Calculated properties

Task: estimate the r2SCAN meta-GGA result for monoclinic PbMgCd2F8 [P2/m, #10].
Answer: energy offset between the first and second valence bands 1.28 eV

Task: estimate the r²SCAN+rVV10 result for C14H12BrNO4 [C2].
Answer: energy offset between the first and second valence bands 0.00 eV

Task: estimate the r2SCAN meta-GGA result for KNOF2 [Pnma].
Answer: energy offset between the first and second valence bands 0.00 eV

Task: estimate the r²SCAN+rVV10 result for C8H2N10O9 [Fdd2].
Answer: energy offset between the first and second valence bands 0.00 eV

Task: estimate the r²SCAN+rVV10 result for monoclinic C10H8ClN3O4 [P21, #4].
Answer: energy offset between the first and second valence bands 0.00 eV

Q: What does r²SCAN+rVV10 give for monoclinic C12H12CdI2N2 [C2/c, #15]?
A: The energy offset between the first and second valence bands is 0.00 eV.

Q: What does r2SCAN meta-GGA give for monoclinic Li4GaSbO6 [C2, #5]?
A: The energy offset between the first and second valence bands is 0.01 eV.

Q: What does r²SCAN+rVV10 give for monoclinic Cs2Tl2CaCl6 [C2/m, #12]?
A: The energy offset between the first and second valence bands is 0.22 eV.

Task: estimate the r2SCAN meta-GGA result for trigonal Ba4LaTiNb3O15 [P3m1, #156].
Answer: energy offset between the first and second valence bands 0.00 eV

Q: What does r²SCAN+rVV10 give for rhombohedral Cs3Sm3ZrS8 [R-3m, #166]?
A: The energy offset between the first and second valence bands is 0.00 eV.

Task: estimate the r2SCAN meta-GGA result for orthorhombic PbYCuSe2S [Cmcm, #63].
Answer: energy offset between the first and second valence bands 0.00 eV

Task: estimate the r²SCAN+rVV10 result for rhombohedral TlHoTe2 [R-3m, #166].
Answer: energy offset between the first and second valence bands 0.91 eV

Q: What does r2SCAN meta-GGA give for rhombohedral CsK2Mg3H9 [R-3m, #166]?
A: The energy offset between the first and second valence bands is 0.39 eV.

Q: What does r2SCAN meta-GGA give for rhombohedral MgSc2SnO6 [R3, #146]?
A: The energy offset between the first and second valence bands is 0.00 eV.

Q: What does r²SCAN+rVV10 give for monoclinic TlBaPS4 [P21/m, #11]?
A: The energy offset between the first and second valence bands is 0.08 eV.

Task: estimate the r²SCAN+rVV10 result for triclinic C22H22N4 [P-1, #2].
Answer: energy offset between the first and second valence bands 0.00 eV

Task: estimate the r2SCAN meta-GGA result for triclinic NaBi3O2(PO4)2 [P1, #1].
Answer: energy offset between the first and second valence bands 0.13 eV

Q: What does r²SCAN+rVV10 give for monoclinic K2DyTmS4 [P2/m, #10]?
A: The energy offset between the first and second valence bands is 0.00 eV.

Task: estimate the r²SCAN+rVV10 result for orthorhombic Sr3PdAs2 [Pnma, #62].
Answer: energy offset between the first and second valence bands 0.00 eV

Task: estimate the r2SCAN meta-GGA result for monoclinic YTi2TaO8 [C2/m, #12].
Answer: energy offset between the first and second valence bands 0.42 eV

Task: estimate the r²SCAN+rVV10 result for LiHgVO4 [P-421m].
Answer: energy offset between the first and second valence bands 0.00 eV

Task: estimate the r²SCAN+rVV10 result for Rb2PbSnCl6 [P21/c].
Answer: energy offset between the first and second valence bands 0.60 eV

Task: estimate the r2SCAN meta-GGA result for perovskite SrTaO2N [I4/mcm].
Answer: energy offset between the first and second valence bands 0.31 eV

Task: estimate the r2SCAN meta-GGA result for Rb2Li14Hf3O14 [Immm].
Answer: energy offset between the first and second valence bands 0.00 eV

Q: What does r2SCAN meta-GGA give for trigonal yttrium oxide carbodiimide (Y2O2(CN2)) [P-3m1, #164]?
A: The energy offset between the first and second valence bands is 0.00 eV.

Q: What does r2SCAN meta-GGA give for orthorhombic La2ScTaO7 [Imma, #74]?
A: The energy offset between the first and second valence bands is 0.01 eV.

Q: What does r2SCAN meta-GGA give for monoclinic Sb6O13 [P21/m, #11]?
A: The energy offset between the first and second valence bands is 0.20 eV.

Q: What does r²SCAN+rVV10 give for triclinic C11H12Cl2N2OS [P-1, #2]?
A: The energy offset between the first and second valence bands is 0.08 eV.

Q: What does r2SCAN meta-GGA give for Sr3BCNCl2 [Pnma]?
A: The energy offset between the first and second valence bands is 0.00 eV.

Q: What does r²SCAN+rVV10 give for tetragonal C2H12N6O8S2Zn [I-42d, #122]?
A: The energy offset between the first and second valence bands is 0.00 eV.

Q: What does r2SCAN meta-GGA give for monoclinic AgRh(SO4)2 [C2/m, #12]?
A: The energy offset between the first and second valence bands is 0.36 eV.

Task: estimate the r2SCAN meta-GGA result for Sr2SmPaO6 [P21/c].
Answer: energy offset between the first and second valence bands 0.00 eV